Calculated properties

When MoNbSe4 (space group P-6m2, No. 187) is calculated with PBE+D3(BJ), the E_f is -0.8 eV/atom. We ran DFT (PBEsol) on ZnSrBaO3 (space group Imm2, No. 44) and found that its E_f is -2.2 eV/atom. When TiSnMg2O6 (space group P4/mmm, No. 123) is calculated with MACE-MPA-0 (machine-learned potential), the E_f is -2.1 eV/atom. When Al4ScYN6 (space group Cm, No. 8) is calculated with DFT-LDA (remark: doubtful: it includes the strain energy of another functional's geometry), the E_f is -1.7 eV/atom. When ordered Zr0.5Ti0.5Si (space group Cmmm, No. 65) is calculated with DFT (PBEsol) (remark: doubtful: it includes the strain energy of another functional's geometry), the E_f is -0.6 eV/atom. We ran DFT (PBE) on Tl10FeLa2 (space group I4/mmm, No. 139) and found that its E_f is 0.1 eV/atom. When NbGeO4 (space group P2/c, No. 13) is calculated with DFT (PBEsol), the E_f is -2.2 eV/atom. We ran DFT (PBE) on NiCu2Co (space group Cmmm, No. 65) and found that its E_f is 0.1 eV/atom. We ran PET-OMat-S (machine-learned potential) on ordered SnSe0.25Te1.75 (space group P3m1, No. 156) (remark: doubtful: it includes the strain energy of another functional's geometry) and found that its E_f is -0.1 eV/atom. We ran DFT (PBEsol) on ordered Na0.75Li0.25I (space group P-43m, No. 215) and found that its E_f is -1.3 eV/atom. We ran revPBE on rock-salt PbSe (space group Fm-3m) (started as rocksalt) (remark: doubtful: it includes the strain energy of another functional's geometry) and found that its E_f is -0.5 eV/atom. In the lab, it shows a formation enthalpy of -102.9 kJ/mol, or -0.5332 eV/atom (298 K). We ran r2SCAN+rVV10 on Nb4SeTe7 (space group Pm) (remark: doubtful: it includes the strain energy of another functional's geometry) and found that its E_f is -0.5 eV/atom. When GaInBAs3 (space group P3m1, No. 156) is calculated with WC (remark: doubtful: it includes the strain energy of another functional's geometry), the E_f is 0.1 eV/atom. We ran rev-vdW-DF2 on ordered GeS0.5Se0.5 (space group Pmn2_1, No. 31) and found that its E_f is -0.3 eV/atom. When GaB3N2As2 (space group R3m) is calculated with DFT (PBEsol), the E_f is -0.1 eV/atom. We ran DFT (PBE) on Ni3VLi3O8 (space group R-3m, No. 166) and found that its E_f is -1.5 eV/atom. We ran PET-OMat-S (machine-learned potential) on GaInAsSb (space group R3m, No. 160) and found that its E_f is -0.2 eV/atom. We ran rev-vdW-DF2 on SnGeSeTe (space group R3m, No. 160) and found that its E_f is -0.3 eV/atom. When Si5C3Ge2 (space group I-4m2, No. 119) is calculated with r2SCAN meta-GGA (remark: doubtful: it includes the strain energy of another functional's geometry), the E_f is 0.2 eV/atom. We ran BLYP on Sn2CSi (space group P-4m2, No. 115) and found that its E_f is 0.7 eV/atom. When CoFe2Gd2Si9 (space group Cmcm, No. 63) is calculated with PBE+U, the E_f is -0.3 eV/atom. When CoRuMoNb (space group Pmmm, No. 47) is calculated with MACE-MPA-0 (machine-learned potential), the E_f is 0.0 eV/atom. When ordered InP0.75Sb0.25 (space group Amm2, No. 38) is calculated with PBE+D3 (remark: doubtful: it includes the strain energy of another functional's geometry), the E_f is -0.2 eV/atom. When Mn4Na4PAs3 (space group P4mm, No. 99) is calculated with r2SCAN meta-GGA (remark: doubtful: it includes the strain energy of another functional's geometry), the E_f is -0.7 eV/atom.